Simulation summary

Calculations on the (101) surface of Cs3Hg4 in C2/m with r²SCAN+rVV10 yield a surface energy of 0.3 J/m².